Simulation summary

formula & case & method & remark & result \\
\hline
In2O3 (cubic, Ia-3) with 4.17% H occupancy of the O sublattice (1.9×10²¹ cm⁻³) & non-SOC calculation, ordered array of neutral impurities, host at its undoped r2SCAN lattice constants & r2SCAN & not checked against measurements & calculated bandgap of the undoped material 1.647 eV \\
β-Ga2O3 (C2/m) with Al on 1.67% of the Ga sites (6.3×10²⁰ cm⁻³) & periodic array of neutral dopants, site beside 6 O, at the undoped r2SCAN lattice, site symmetry m, no spin-orbit coupling & r2SCAN & not checked against measurements & calculated bandgap of the undoped material 2.964 eV \\
Fd-3m Ge_(1−x)Al_x with x = 1.56% (6.8×10²⁰ substitutional Al atoms per cm³) & periodic arrangement of neutral dopant atoms, undoped bulk r2SCAN cell dimensions, without spin-orbit coupling, E_CBM evaluated at L & HSE06 on r2SCAN geometries & not checked against measurements; the band edge that is followed isn't the host's outermost in this method & calculated bandgap of the undoped material 0.734 eV \\
Te-doped 4H-SiC (P6₃mc, 3.0×10²¹ cm⁻³, 6.25% of C sites substituted) & dopants: neutral and periodic, site: hexagonal, neighbors: 4 Si, lattice: undoped r2SCAN, site symmetry: 3m, SOC: off & r2SCAN & not checked against measurements & calculated bandgap of the undoped material 2.605 eV \\
Br-doped β-Ga2O3 (C2/m, 2.78% of O sites substituted, 1.6×10²¹ cm⁻³) & periodic array of neutral dopants, site beside 3 Ga (1 of them tetrahedral), at the undoped r2SCAN lattice, no spin-orbit coupling & HSE06 on r2SCAN geometries & not checked against measurements & calculated bandgap of the undoped material 4.149 eV \\
ZnO (P63mc) with Sc on 2.78% of the Zn sites (1.2×10²¹ cm⁻³) & periodic array of neutral dopants, at the undoped r2SCAN lattice, no spin-orbit coupling & TASK on r2SCAN geometries & not checked against measurements & calculated bandgap of the undoped material 2.069 eV \\
F-43m GaAs with [C_Ga] = 1.4×10²¹ cm⁻³ (6.25% of Ga sites) & non-SOC calculation, ordered array of neutral impurities, host at its undoped r2SCAN lattice constants & HSE06 on r2SCAN geometries & not checked against measurements & calculated bandgap of the undoped material 1.300 eV \\
InGaZnO4 (R3m) with W on 6.25% of the In sites (7.7×10²⁰ cm⁻³) & crystal with Ga and Zn in separate layers, periodic array of neutral dopants, at the undoped r2SCAN lattice, site symmetry 3m, no spin-orbit coupling & r2SCAN & not checked against measurements & calculated bandgap of the undoped material 1.746 eV \\
heavily boron-doped 4H-SiC (P6_3mc) with 0.781% silicon-site substitution (3.8×10²⁰ cm⁻³) & dopants: neutral and periodic, site: hexagonal, neighbors: 4 C, lattice: undoped r2SCAN, site symmetry: 3m, SOC: off & r2SCAN & not checked against measurements & calculated bandgap of the undoped material 2.605 eV \\
Se-substituted GaN (P63mc, N-site dopant fraction 6.25%, dopant concentration 2.7×10²¹ cm⁻³) & non-SOC calculation, ordered array of neutral impurities, host at its undoped r2SCAN lattice constants & r2SCAN & not checked against measurements & calculated bandgap of the undoped material 2.327 eV \\
F-43m 3C-SiC with Bi impurities filling 3.12% of the Si sites (N_Bi = 1.5×10²¹ cm⁻³) & non-SOC calculation, ordered array of neutral impurities, host at its undoped r2SCAN lattice constants & r2SCAN & not checked against measurements & calculated bandgap of the undoped material 1.720 eV \\
InAs (F-43m) with Se on 6.25% of the As sites (1.1×10²¹ cm⁻³) & periodic array of neutral dopants, at the undoped r2SCAN+rVV10 lattice, no spin-orbit coupling & LAK on r2SCAN geometries & not checked against measurements & calculated bandgap of the undoped material 0.589 eV \\
F-43m InAs with [Y_In] = 1.1×10²¹ cm⁻³ (6.25% of In sites) & ordered doping with neutral centers, lattice parameters constrained to undoped r2SCAN+rVV10 values, excluding spin-orbit coupling & LAK on r2SCAN geometries & not checked against measurements & calculated bandgap of the undoped material 0.589 eV; calculated minimum filled-to-empty band gap E_gap of the doped material across the Brillouin-zone sampling points 0.901 eV \\
Ge-doped 4H-SiC (P6₃mc, 1.0×10²¹ cm⁻³, 2.08% of Si sites substituted) & dopants: neutral and periodic, site: hexagonal, neighbors: 4 C, lattice: undoped r2SCAN, site symmetry: 3m, SOC: off & HSE06 on r2SCAN geometries & not checked against measurements & calculated bandgap of the undoped material 3.136 eV \\
F-43m 3C-SiC with In impurities filling 3.7% of the C sites (N_In = 1.8×10²¹ cm⁻³) & non-SOC calculation, ordered array of neutral impurities, host at its undoped r2SCAN lattice constants & HSE06 on r2SCAN geometries & not checked against measurements & calculated bandgap of the undoped material 2.224 eV; calculated Δ(EC − EV) on doping for the host-like band edges 0.281 eV \\
c-Si (Fd-3m) containing 1.5×10²¹ Ge atoms per cm³ on lattice sites (3.12 at.%) & non-SOC calculation, ordered array of neutral impurities, host at its undoped r2SCAN lattice constants & TASK on r2SCAN geometries & not checked against measurements & calculated bandgap of the undoped material 1.024 eV; calculated minimum filled-to-empty band gap E_gap of the doped material across the Brillouin-zone sampling points 1.015 eV \\
cerium-doped R3m InGaZnO4 with a dopant concentration of 1.4×10²¹ cm⁻³ (11.1% of the gallium sites) & crystal with separate Ga and Zn layers, neutral dopants in a periodic supercell, undoped r2SCAN lattice parameters, without SOC & HSE06 on r2SCAN geometries & not checked against measurements & calculated bandgap of the undoped material 2.995 eV; calculated minimum filled-to-empty band gap E_gap of the doped material across the Brillouin-zone sampling points 0.203 eV \\
GaN (P63mc) with Se on 2.08% of the N sites (9.2×10²⁰ cm⁻³) & periodic array of neutral dopants, at the undoped r2SCAN lattice, no spin-orbit coupling & LAK on r2SCAN geometries & not checked against measurements & calculated bandgap of the undoped material 2.700 eV \\
P-doped 4H-SiC (P6₃mc, 1.3×10²¹ cm⁻³, 2.78% of Si sites substituted) & periodic supercell, dopant charge state q = 0, k site next to 4 C, undoped r2SCAN cell parameters, site point group 3m, SOC not included & TASK on r2SCAN geometries & not checked against measurements & calculated bandgap of the undoped material 2.955 eV \\
In2O3 (Ia-3) with Ge on 3.12% of the In sites (9.5×10²⁰ cm⁻³) & periodic array of neutral dopants, site beside 6 O, at the undoped r2SCAN lattice, site symmetry -3, no spin-orbit coupling & HSE06 on r2SCAN geometries & not checked against measurements & calculated bandgap of the undoped material 2.587 eV \\
heavily doped InAs (F-43m) with 3.12% substitution of In by Cd ([Cd] = 5.6×10²⁰ cm⁻³) & ordered doping with neutral centers, lattice parameters constrained to undoped r2SCAN+rVV10 values, excluding spin-orbit coupling & r2SCAN & not checked against measurements & calculated bandgap of the undoped material 0.128 eV \\
H-substituted ZnO (P63mc, O-site dopant fraction 2.78%, dopant concentration 1.2×10²¹ cm⁻³) & neutral dopants in a periodic supercell, lattice constants fixed at the undoped r2SCAN values, 3m site symmetry, without SOC & r2SCAN & not checked against measurements & calculated bandgap of the undoped material 1.232 eV \\
Ge (Fd-3m) with Sn on 0.463% of the Ge sites (2.0×10²⁰ cm⁻³) & periodic array of neutral dopants, at the undoped r2SCAN lattice, no spin-orbit coupling, conduction band edge taken at L & TASK on r2SCAN geometries & not checked against measurements; the band edge that is followed isn't the host's outermost in this method & calculated bandgap of the undoped material 0.785 eV \\
Br-doped β-Ga2O3 (C2/m, 5.56% of O sites substituted, 3.2×10²¹ cm⁻³) & periodic array of neutral dopants, site beside 3 Ga (1 of them tetrahedral), at the undoped r2SCAN lattice, no spin-orbit coupling & HSE06 on r2SCAN geometries & not checked against measurements & calculated bandgap of the undoped material 4.151 eV \\
4H-SiC (P63mc) with In on 6.25% of the Si sites (3.0×10²¹ cm⁻³) & periodic array of neutral dopants, site beside 4 C (hexagonal), at the undoped r2SCAN lattice, site symmetry 3m, no spin-orbit coupling & LAK on r2SCAN geometries & not checked against measurements & calculated bandgap of the undoped material 3.008 eV \\
scandium-doped R3m InGaZnO4 with a dopant concentration of 3.1×10²¹ cm⁻³ (25% of the indium sites) & crystal with separate Ga and Zn layers, neutral dopants in a periodic supercell, undoped r2SCAN lattice parameters, without SOC & TASK on r2SCAN geometries & not checked against measurements & calculated bandgap of the undoped material 2.669 eV; calculated minimum filled-to-empty band gap E_gap of the doped material across the Brillouin-zone sampling points 2.962 eV \\
4H-SiC (P63mc) with Al on 2.08% of the Si sites (1.0×10²¹ cm⁻³) & periodic array of neutral dopants, site beside 4 C (hexagonal), at the undoped r2SCAN lattice, site symmetry 3m, no spin-orbit coupling & r2SCAN & not checked against measurements & calculated bandgap of the undoped material 2.605 eV \\
Ti-doped β-Ga2O3 (C2/m, 4.17% of Ga sites substituted, 1.6×10²¹ cm⁻³) & periodic supercell, dopant charge state q = 0, site next to 6 O, undoped r2SCAN cell parameters, site point group m, SOC not included & HSE06 on r2SCAN geometries & not checked against measurements & calculated bandgap of the undoped material 4.149 eV \\
Ta-doped 2H-MoS2 (P63/mmc, 12.5% of Mo sites substituted, 2.3×10²¹ cm⁻³) & layered bulk, neutral dopants in a periodic supercell, undoped r2SCAN+rVV10 lattice parameters, without SOC & LAK on r2SCAN+rVV10 geometries & not checked against measurements & calculated bandgap of the undoped material 1.080 eV \\
F-43m 3C-SiC with Ga impurities filling 3.12% of the C sites (N_Ga = 1.5×10²¹ cm⁻³) & non-SOC calculation, ordered array of neutral impurities, host at its undoped r2SCAN lattice constants & HSE06 on r2SCAN geometries & not checked against measurements & calculated bandgap of the undoped material 2.223 eV \\
Ge (Fd-3m) with N on 1.85% of the Ge sites (8.1×10²⁰ cm⁻³) & periodic array of neutral dopants, at the undoped r2SCAN lattice, no spin-orbit coupling, conduction band edge taken at L & HSE06 on r2SCAN geometries & not checked against measurements; the band edge that is followed isn't the host's outermost in this method & calculated bandgap of the undoped material 0.752 eV \\
F-doped InGaZnO4 (R3m, 1.56% of O sites, 7.7×10²⁰ cm⁻³) & crystal with Ga and Zn in separate layers, periodic array of neutral dopants, site beside 1 Ga and 3 Zn, at the undoped r2SCAN lattice, site symmetry 3m, no spin-orbit coupling & r2SCAN & not checked against measurements & calculated bandgap of the undoped material 1.746 eV \\